{"formula": "Ba2Sn2Se3Te3", "sg": "Cm", "xc": "PBEsol", "average distance from the Ba site to the atoms in its nearest-neighbour shell [Å]": 3.391}